DFT results

CaTi4O9 (P4/n) was studied in DFT-r2SCAN, where its shear modulus equals 45.3 GPa, its Young's modulus equals 99.6 GPa, its Poisson ratio equals 0.10, its density equals 3.66 g/cm³, its hydrostatic bulk modulus equals 31.6 GPa and its universal anisotropy index equals 2.9.